Computed values

According to LDA, the (11-20) surface of Zn4SSe2Te in P3m1 (6.0 Å film) (remark: doubtful: it includes the strain energy of another functional's geometry) has an E_surf of 0.49 J/m2. At the GGA-PBE level, a (11-20)-oriented surface of ZnGeAs2 (zinc germanium arsenide) in R3m, #160 (6.0-Å-thick slab) (remark: doubtful: it includes the strain energy of another functional's geometry) shows an E_surf of 0.51 J/m2. According to Tersoff (force field), a (11-20)-oriented surface of CSi3 in R3m, #160 (6.8-Å-thick slab) has an E_surf of 1.41 J/m2. At the MACE-MPA-0 (machine-learned potential) level, the (010) surface of LaNiC2 in Amm2 (9.1 Å film) shows an E_surf of 1.52 J/m2. According to GGA-PBEsol, the (010) surface of NaAlO2 in Pna21 (7.1 Å film) (remark: doubtful: it includes the strain energy of another functional's geometry) has an E_surf of 1.45 J/m2. According to GGA-PBE, the (100) surface of Sc2AlN3 in Cmc21 (10.6 Å film) (remark: doubtful: it includes the strain energy of another functional's geometry) has an E_surf of 1.51 J/m2. At the GGA-PBEsol level, a (11-20)-oriented surface of VLiO2 in R-3m, #166 (5.5-Å-thick slab) shows an E_surf of 1.30 J/m2. At the LDA level, a (101)-oriented surface of CuAu-I-type MnPt (8.9-Å-thick slab) (remark: not the ground state; doubtful: it includes the strain energy of another functional's geometry) shows an E_surf of 1.85 J/m2. According to CHGNet 0.3.0+D3(BJ) (machine-learned potential), a (110)-oriented surface of zincblende aluminum antimonide (6.6-Å-thick slab) has an E_surf of 0.54 J/m2. At the GGA-PBEsol level, a (100)-oriented surface of MnRbTe2 in I-4m2, #119 (8.6-Å-thick slab) shows an E_surf of 0.25 J/m2. According to r²SCAN, a (010)-oriented surface of Zn2MgSe3 in Imm2, #44 (12.2-Å-thick slab) has an E_surf of 0.42 J/m2. According to GGA-PBEsol, the (100) surface of D022 TiAl3 in I4/mmm (3.8 Å film) has an E_surf of 1.93 J/m2.